Simulation summary

compound; space group; theory; remark; formation energy [eV/atom]
MgSnSi2O7; C2; LDA; doubtful: it includes the strain energy of another functional's geometry; -2.76
monoclinic Al₄Ni₃Co; Pm; PBEsol; -; -0.54
orthorhombic NbTaSb₂; Imm2; PBE; -; -0.05
half-Heusler ScPtSb; F-43m; LDA; -; -1.17
orthorhombic Pb₂SbNbO₆; Pmm2; PBE; doubtful: it includes the strain energy of another functional's geometry; -1.62
cubic AgCu₃Br₄; P4̄3m; r2SCAN; -; -0.44
tetragonal Hf₂PbCaO₆; P4/mmm; PBE; doubtful: it includes the strain energy of another functional's geometry; -2.87
LiBiO2; I41/amd; PBE; -; -1.35
tetragonal MoWO₆; P4/mmm; PBEsol; doubtful: it includes the strain energy of another functional's geometry; -2.01
monoclinic AlGaInSb₃; Cm; LDA; doubtful: it includes the strain energy of another functional's geometry; -0.08
tetragonal Ni₄Eu₉Mg₅; P4/mmm; PBE+U; -; -0.03
trigonal WAl; P3m1; PBE; doubtful: it includes the strain energy of another functional's geometry; 0.15
tetragonal ZnSnO₂; P4mm; PBEsol; doubtful: it includes the strain energy of another functional's geometry; -1.19
hexagonal CuNi₂Co; P6̄m2; PET-OMat-S (machine-learned potential); -; 0.02
hexagonal VTa₂N₃; P6̄; PBE; doubtful: it includes the strain energy of another functional's geometry; -1.09
HfZr2SnS8; Cm; r²SCAN+D3(BJ); -; -1.52